TASK run on SrRuOsO6 [P312], S substituting for O, 16.7% S (remark: doubtful) finished: net spin magnetic moment per cell = 0.000 μB, maximum spin magnetic moment on a single atom = 1.799 μB
r2SCAN+rVV10 run on Sc₃Ir₂CoSn₃ [#189], neutral Sn_Ir defect, relative to the pure elements, supercell of 27 atoms (remark: doubtful: it includes the strain energy of another functional's geometry) finished: E_f = 1.31 eV
r2SCAN run on CrAl, (110) thin film, ~11 Å thick (remark: doubtful) finished: magnetization M = 0.27 μB per atom
r2SCAN+D3(BJ)-ATM+SOC run on L12 Pt3Sn [Pm-3m], (311) surface, 3.6 Å film finished: DOS within ~0.2 eV of EF = 0.915 states/eV per atom